formula, symmetry, functional, remark, highest phonon wavenumber at q = 0 (without LO–TO splitting) [cm^-1]
monoclinic ordered W0.2Mo0.8S0.8Se1.2, Cm, rVV10, without LO-TO splitting, 401
orthorhombic Ti2TaRu3, Cmmm, PET-OMat-S (machine-learned potential), without LO-TO splitting, 263
rhombohedral Ag6Al, R-3, DFT (LDA), without LO-TO splitting, 217
rhombohedral Ag3Ga2, R-3, PET-MAD-S 1.6 (machine-learned potential), without LO-TO splitting, 210
rhombohedral CoNiCu3, R3m, EAM (force field), without LO-TO splitting, 285
tetragonal RuRh4Al5, P4/mmm, DFT-PBEsol, without LO-TO splitting, 409
tetragonal Pt3Pd2, I4/mmm, PET-OMat-S (machine-learned potential), without LO-TO splitting, 193
LaZnAsN, R3m, DFT-PBEsol, without LO-TO splitting, 520
rhombohedral ZrSHBr, R3m, rVV10, without LO-TO splitting, 1210
tetragonal Zr4VCN4, I4mm, SevenNet-l3i5 (machine-learned potential), without LO-TO splitting, 652
IrRh2Al3, P4/mmm, DFT-PBEsol, without LO-TO splitting, 414
triclinic ordered In0.5Ga0.5BAs2, P1, DFT-PBEsol, doubtful: it relaxed to a cell whose proportions differ from the given one's by over 8%; without LO-TO splitting, 616